CuTlSe (P4/nmm), two-dimensional (2D) nanosheet, 2 layers by HSE12s => electron affinity χ 2.55 eV
MgLa2MnO6 (R-3), (11-20) surface, 11.0 Å film by PBEsol => electron affinity χ 4.17 eV
ZrCaP2, film, in (11-20) orientation,, about 9 Å thick (on the ordered crystal's own axes), with Mg for the outermost Ca by HSE06 => electron affinity χ 4.39 eV
Pt3MnO8, V_Pt^{0} in a sheet, 36-atom cell by HSE06 (remark: not the ground state; doubtful: the run may have ended in a false, metastable or unconverged electronic or spin state) => electron affinity χ 7.50 eV
Ba4N2HBr (R-3m), (11-20) surface, 4.0 Å film by r2SCAN+D3(BJ)-ATM => electron affinity χ 0.91 eV
ordered Hg0.5Zn0.5S (Pmn2_1), (010) surface, 8.0 Å film by LDA => electron affinity χ 4.68 eV
lead monoxide (P6_3mc), two-dimensional (2D) nanosheet, 4 layers by r2SCAN+rVV10 (remark: doubtful) => electron affinity χ 2.42 eV
Sc2YN3 (Pmmn), (100) surface, 9.7 Å film by HSE06 => electron affinity χ 1.96 eV
ordered GeS0.5Se0.5 (P2_1/c), two-dimensional (2D) nanosheet, 2 layers by LDA => electron affinity χ 3.81 eV
Cs2TeCl4I2 (I4/mmm), (101) surface, 18.8 Å film by r2SCAN => electron affinity χ 3.83 eV
Pb6S5Te (C2/m), (100) surface, 10.4 Å film by AM05 => electron affinity χ 3.12 eV
potassium hexafluoroarsenate (C2/m), (001) surface, 4.2 Å film by HSE12 => electron affinity χ 2.27 eV
cadmium telluride (Pbca), (010) surface, 13.8 Å film by HLE17 => electron affinity χ 4.75 eV [experiment: CdTe (F-43m): electron affinity 4.28 eV (p-type)]
sodium aurate (Cmcm), (100) surface, 3.6 Å film by HSE06 => electron affinity χ 2.37 eV
PdTl2ClBr3 (Amm2), (010) surface, 10.1 Å film by PBEsol => electron affinity χ 4.09 eV
ordered MgS0.8Se0.2 (I4/mmm), (100) surface, 7.4 Å film by PBEsol => electron affinity χ 3.53 eV
SrTe2 (I4/mcm), (100) surface, 13.8 Å film by PBEsol+D3 => electron affinity χ 3.79 eV
KGeO6I (P312), (11-20) surface, 10.1 Å film by r2SCAN+rVV10 => electron affinity χ 5.54 eV
ordered Mg0.5Cd0.5S (R3m), (11-20) surface, 10.2 Å film by TASK => electron affinity χ 2.63 eV
RbLi2F3 (I4/mmm), (100) surface, 5.8 Å film by r2SCAN+D3(BJ)-ATM => electron affinity χ 0.56 eV
ZnCu2I4 (I-42m), (101) surface, 5.3 Å film by sX-LDA => electron affinity χ 2.96 eV
PtHf3Se8 (C2/m), two-dimensional (2D) nanosheet, 2 layers by rVV10 => electron affinity χ 5.10 eV
Cu2HgSiSeTe3 (Cm), (010) surface, 12.8 Å film by HSEsol (remark: doubtful: the cells may differ in a second way, such as a distortion that only some of them made, so their differences needn't come from the stated change) => electron affinity χ 4.70 eV
HgAg2GeSe3Te (Cm), (010) surface, 12.6 Å film by r2SCAN => electron affinity χ 4.96 eV